crystal & space group & method & electronic mean free path ℓ at room temperature from r²SCAN, with any spin–orbit coupling correction included [nm] & resistivity due to electron-phonon scattering at room temperature [μΩ·cm] & 300 K resistivity of 8-nm-wide square nanowires from r2SCAN, corrected for spin-orbit interaction where applicable [μΩ·cm] & r2SCAN Drude scattering time τ of electrons at room temperature, including any SOC correction [fs] & ratio of worst-direction to best-direction resistivity in r2SCAN, after any SOC correction & electrical resistivity due to phonon scattering at room temperature in the direction of highest conductivity (r²SCAN plus any spin-orbit coupling correction) [μΩ·cm] \\
\hline
Sc$_{3}$PtZn$_{2}$ & P-3m1 & the Boltzmann equation for a metal (on r2SCAN's electron-phonon coupling, with PBEsol's spin-orbit correction) & 3.1 & 50.16 & 61.8 & 6.6 & 1.39 & 45.46 \\